Computed values

We ran PET-OMAD-S (machine-learned potential) on Mg4SnS5 in Immm and found that its bulk modulus B is 70 GPa.

When cubic InPdTiLi in F-43m is calculated with PET-OMAD-S (machine-learned potential), the bulk modulus B is 110 GPa.

When trigonal SnCd5S5Te in P3m1 is calculated with MACE-MPA-0 (machine-learned potential), the bulk modulus B is 64 GPa.

When monoclinic SnHfGe2O8 in Cm is calculated with SevenNet-0+D3(BJ) (machine-learned potential), the bulk modulus B is 165 GPa.

When trigonal Ni4PdCo in P3m1 is calculated with PBEsol, the bulk modulus B is 223 GPa.

When rhombohedral IrV2C in R-3m is calculated with PET-OMat-S (machine-learned potential), the bulk modulus B is 261 GPa.

We ran PBEsol on tetragonal Ti3TaC2N2 in I4/mmm and found that its bulk modulus B is 303 GPa.

When tetragonal PtRh2Zr2Y in I4/mmm is calculated with PBEsol, the bulk modulus B is 140 GPa.

When triclinic nickel orthovanadate in P-1 is calculated with PBEsol, the bulk modulus B is 62 GPa. Measurements on Ni3V2O8 (orthorhombic kagome staircase) find a bulk modulus of 139 GPa (powder, 298 K, third-order Birch-Murnaghan fit, hydrostatic data to 7.6 GPa, high-pressure XRD).

We ran HSE06 on tetragonal NiMo2Ti3 in P4/mmm and found that its bulk modulus B is 178 GPa.

When Sn2Se3 in R-3m is calculated with LDA, the bulk modulus B is 48 GPa.

We ran SevenNet-l3i5 (machine-learned potential) on rhombohedral Co3Mn in R-3m and found that its bulk modulus B is 369 GPa.

When InAl4PAs4 in Cm is calculated with PET-OMAD-S (machine-learned potential), the bulk modulus B is 67 GPa.

When hexagonal InV4C2Sb in P-6m2 is calculated with PBEsol, the bulk modulus B is 148 GPa.

When HfNbSe2Te2 in P-3m1 is calculated with HSE06+D3(BJ), the bulk modulus B is 46 GPa.

When Hf3MoN4 in I4/mmm is calculated with PBEsol, the bulk modulus B is 296 GPa.